Computed values

crystal & symmetry & system & method & remark & result \\
\hline
HfRhNi2 & P4/mmm & - & PBEsol & - & electronic density of states near the Fermi level (within about 0.4 eV) 0.860 states/eV per atom; spin polarisation in the vicinity of the Fermi level -5.59 %; maximum site-projected spin moment 0.073 μB \\
ordered Mg0.5Zn0.5O & Pmc2_1 & neutral magnesium monovacancy (site 1 of 2), 32-atom cell, from the pure elements & r2SCAN+rVV10 & - & defect formation energy 8.92 eV \\
D022 vanadium trialuminide & I4/mmm & titanium incorporated on the aluminum sublattice (site 2 of 2), 1 in 27 & r2SCAN & - & electronic density of states near the Fermi level (within about 0.4 eV) 0.289 states/eV per atom \\
NbRhCo4 & F-43m & zinc incorporated on the cobalt sublattice, 1 in 16 & LDA & - & electronic density of states near the Fermi level (within about 0.4 eV) 1.416 states/eV per atom; spin polarisation in the vicinity of the Fermi level -45.14 %; net spin magnetic moment per cell 18.64 μB; maximum site-projected spin moment 1.237 μB \\
Ag2GaS3(010) surface & Cc & 6.0 Å film & HISS & - & calculated band gap 0.00 eV \\
RhAl3(0001) surface & P6_3/mmc & 15.5 Å film & HSE06 & doubtful: it includes the strain energy of another functional's geometry & γ_surf 1.63 J m-2 \\
ordered MgSn0.5Si0.5N2 & P222_1 & neutral tin monovacancy, 32-atom cell & HSE06 & doubtful: two programs disagree under PBEsol & calculated largest gap near E_F 1.573 eV; net spin magnetic moment per cell 4 μB \\
MnCoGa & I4mm & (110) surface, 6.3 Å film & PBEsol & - & γ_surf 1.56 J m-2 \\
Ca2PtAuN & P4/mmm & neutral Pt-on-Au antisite, 30-atom cell, from the pure elements & optB86b-vdW & doubtful: it includes the strain energy of another functional's geometry & defect formation energy 0.05 eV \\
W4C3(11-20) surface & R-3m & 6.0 Å film & HSE06 & - & electronic density of states near the Fermi level (within about 0.2 eV) 0.347 states/eV per atom \\
ZrNb2MoS8 & Imm2 & neutral sulfur monovacancy (site 4 of 4), 24-atom cell, from the pure elements & PET-OMat-S (machine-learned potential) & doubtful: it includes the strain energy of another functional's geometry & defect formation energy 2.06 eV \\
Cs2CaClI3 & Immm & (010) surface, 6.0 Å film & HSEsol & - & calculated lowest direct bandgap 5.013 eV \\
HfPd2Te6 & P-3m1 & tin incorporated on the palladium sublattice, 1 in 8 & HSE06+D3(BJ) & - & electronic density of states near the Fermi level (within about 0.4 eV) 0.319 states/eV per atom \\
ScPdAg(110) surface & I4mm & 9.7 Å film & PBEsol & doubtful & electronic density of states near the Fermi level (within about 0.2 eV) 0.623 states/eV per atom \\
HfCoSi & Pnma & - & PET-OMat-S (machine-learned potential) & - & heat of formation -0.86 eV atom⁻¹ \\
Mg2Nb2O7(010) surface & C2/m & 8.7 Å film & vdW-DF-C09 & - & electron affinity 3.22 eV \\
cubic zinc dioxide(001) surface & - & 4.9 Å film & TM & - & ionisation energy 5.25 eV \\
Hf2AuN & P6_3/mmc & - & r2SCAN & - & electronic density of states near the Fermi level (within about 0.4 eV) 0.420 states/eV per atom \\
IrCo2 & C2/m & - & GAM & doubtful & heat of formation 0.01 eV atom⁻¹ \\
CrZn6 & I4/mmm & Au substituting for Zn (site 1 of 2), 1 in 24 & r2SCAN & - & electronic density of states near the Fermi level (within about 0.4 eV) 0.352 states/eV per atom; spin polarisation in the vicinity of the Fermi level -2.02 %; net spin magnetic moment per cell 0.544 μB; maximum site-projected spin moment 3.116 μB \\
AgAlSSe & I2_12_12_1 & zinc incorporated on the aluminum sublattice, 1 in 8 & DD-RSH-CAM & - & calculated occupied-unoccupied gap 0.000 eV \\
barium iron tantalate & P4/mmm & - & PBEsol+DMFT & not the ground state & max. long-lived d moment (PM state) 4.647 μB; largest instantaneous d-shell moment m_inst 4.682 μB \\
Y2ScInO & P4/mmm & neutral yttrium-on-indium antisite defect, 30-atom cell, from the pure elements & r2SCAN & - & defect formation energy 2.96 eV \\
Y5RhPd4(101) surface & P4/mmm & 6.8 Å film & r2SCAN+rVV10 & - & electronic density of states near the Fermi level (within about 0.2 eV) 0.627 states/eV per atom \\